Computed values

| formula | space group | system | functional | lattice constant a [Å] | lattice constant c [Å] | density [g/cm³] | mean distance to the nearest neighbour [Å] | shortest distance from Cd to its first shell of neighbours [Å] | longest distance from Cd to its first shell of neighbours [Å] |
|---|---|---|---|---|---|---|---|---|---|
| ordered Mg0.5Cd0.25Zn0.25S | I-42m | under biaxial strain of -2.4% in the (001) plane | DFT-PBE | 5.575 | 11.63 | 3.259 | 2.404 | 2.550 | 2.550 |